Formula, Symmetry, System, Method, Remark, ¹⁷⁷Hf Fermi contact hyperfine interaction [MHz], Axial part (A∥ − A_iso)/2 of the ¹⁷⁷Hf hyperfine tensor [MHz]
o-HfO₂, No. 29, "titanium at the hafnium position adjacent to an interstitial hydrogen atom (Ti(Hf)–Hᵢ), charge 0, spin 1/2, about C1 symmetry, nucleus: Hf with 7 O at 2.03 to 2.23 Å, 3.89 Å from the atom with the most spin", r2SCAN on HSE06 geometries, hardly checked against measurements for such a metal; the electron may be partly the host's own; the isotropic part lacks core polarization, 4.91, 0.32